DFT results

According to r2SCAN+rVV10, CdPdSeO6 in P-31c has a B_0 of 146 GPa. According to DFT (r2SCAN), Sr2Ir3O8 in R-3m has a B_0 of 129 GPa. At the DFT (r2SCAN) level, LuFe6Sn6 in P6/mmm shows a B_0 of 105 GPa. According to DFT (r2SCAN), V2Cr2C3 in Cmcm has a B_0 of 236 GPa. At the DFT (r2SCAN) level, Ti2AlN in P63/mmc shows a B_0 of 168 GPa. In the lab, it shows a bulk modulus of 169 GPa (MAX phase). According to r2SCAN+rVV10, K2TeCl6 in P21/c has a B_0 of 15 GPa. According to DFT (r2SCAN), V3Cr2 in I4/mmm has a B_0 of 159 GPa. According to DFT (r2SCAN), Sr3Ta2O7 in I4/mmm has a B_0 of 164 GPa.